DFT results

Crystal & Symmetry & Case & Method & Remark & Result \\
\hline
BaSr$_2$AlO$_4$F & I4/mcm, tetragonal & Bi on the Sr site (BiSr), site fraction 1/8 & DFT-LDA & - & computed maximum gap around the Fermi energy 2.372 eV; computed ε(lowest unoccupied) − ε(highest occupied) 0.360 eV \\
orthorhombic Ba$_2$SiO$_4$ & - & B on the Si site (BSi), site fraction 1/4 & HISS & - & computed maximum gap around the Fermi energy 3.910 eV; computed ε(lowest unoccupied) − ε(highest occupied) 2.501 eV; net spin magnetic moment per cell 1 μB; maximum atom-resolved spin moment 0.611 μB \\
YScN$_2$ & Pmm2, orthorhombic & - & DD-r2SCANH & - & computed maximum gap around the Fermi energy 1.072 eV; computed ε(lowest unoccupied) − ε(highest occupied) 1.072 eV \\
LiSc2BiO6 & R3 & Sb substituting for Bi, 14.3% Sb & HISS & doubtful: the cell isn't fully relaxed & computed maximum gap around the Fermi energy 4.811 eV; computed ε(lowest unoccupied) − ε(highest occupied) 4.811 eV \\
HgGa2S2Se2 & C2 & As substituting for Se, 10% As & HSE & - & computed maximum gap around the Fermi energy 1.518 eV; computed ε(lowest unoccupied) − ε(highest occupied) 1.518 eV; net spin magnetic moment per cell 1 μB; maximum atom-resolved spin moment 0.432 μB \\
CdGaAsS & R3m, rhombohedral & - & HSE & - & computed maximum gap around the Fermi energy 1.347 eV; computed ε(lowest unoccupied) − ε(highest occupied) 1.347 eV \\
CsZnAs & P6$_3$/mmc, hexagonal & - & HSE & - & computed maximum gap around the Fermi energy 1.074 eV; computed ε(lowest unoccupied) − ε(highest occupied) 1.074 eV \\
CsLiHgSe$_2$ & I-4m2, tetragonal & - & DSH & - & computed maximum gap around the Fermi energy 2.327 eV; computed ε(lowest unoccupied) − ε(highest occupied) 2.327 eV \\